Computed values

When orthorhombic elemental sulfur in Pmma, orthorhombic is calculated with PBE (remark: doubtful), the avg. Fermi velocity v_F is 8.571 10⁵ m/s.
We ran GFN1-xTB (tight binding) on monoclinic Ge5C7 in Cm, monoclinic (-1.5% (010) biaxial strain) and found that its calculated E_g is 0.00 eV.
When tetragonal Al3Co in P4/mmm, tetragonal (+0.8% (001) biaxial strain) is calculated with r2SCAN, the calculated E_g is 0.00 eV.
When cubic iridium(IV) oxide in Pa-3, cubic is calculated with r2SCAN, the bulk modulus K is 327 GPa.